the reaction RhCp(CO)2* → Rh(cyclo[CCHCHCHCH])(CO)2* + H* on Rh(211) precovered with 7.9 O per nm² (1.78 nm² cell) was studied in rev-vdW-DF2 (remark: this method missed its lab check on clean surfaces' barriers; the layer rearranges into a higher form than its reference, and a lower one may exist; an adsorbate's ring lies on the surface, and has nearly left its metal), where its activation barrier relative to the adsorbed reactant equals 0.80 eV.
the reaction AlH3(N(CH3)3)* → AlH3* + N(CH3)3* on Al/Ni-terminated NiAl(110) precovered with 0.6 iPr-amd per nm² (1.64 nm² cell, iPr-amd: N,N'-diisopropylacetamidinate) was studied in optB88-vdW//rev-vdW-DF2 (remark: the same calculation in rev-vdW-DF2 missed its lab check on clean surfaces' barriers; only an estimate, as no saddle converged), where its activation barrier relative to the adsorbed reactant equals 0.60 eV and its apparent activation barrier, referenced to the gas-phase reactant equals -1.24 eV.
Within rev-vdW-DF2, the splitting of surface-bound NH₃ into surface-bound NH₂ and H on the iridium (111) surface already carrying 1.9 cyclopentadienyl ligands per square nanometer (cell cross-section 1.61 nm^2) (remark: this method missed its lab check on clean surfaces' barriers; the layer has a lower arrangement that the search missed) is found to have an activation barrier relative to the adsorbed reactant of 1.16 eV.
CH₃CH₂OH* → CH₂CH₂OH* + H* on Mo(110) precovered with 10.7 O/nm² (cell cross-section 1.12 nm^2) was studied in optB88-vdW//rev-vdW-DF2 (remark: the same calculation in rev-vdW-DF2 missed its lab check on clean surfaces' barriers; the layer has a lower arrangement that the search missed; the layer rearranges into a higher form than its reference, and a lower one may exist), where its activation barrier relative to the adsorbed reactant equals 1.13 eV and its change in transition-state energy from the clean surface, with both energies relative to the gas equals 0.14 eV.